Simulation summary

[LDA] Pd2TeSeS2 in No. 7 (remark: doubtful: it includes the strain energy of another functional's geometry): enthalpy of mixing ΔH_mix from the Pca21 end members PdSeS and PdTeS = 10.48 meV/atom